Computed values

Within GGA-PBE, FeCo3 [Pmm2, orthorhombic] (under biaxial strain of -3% in the (010) plane, other dimensions fixed) (remark: doubtful) is found to have a density of states N(E) averaged over approximately EF ± 0.2 eV of 1.064 states/eV per atom and a spin polarization ratio near the Fermi energy of -61.17 %.
Within GGA-PBE, a sheet of VSSe is found to have a density of states N(E) averaged over approximately EF ± 0.2 eV of 0.561 states/eV per atom, a spin polarization ratio near the Fermi energy of -4.79 % and a largest single-site spin moment (m_max) of 0.571 μB.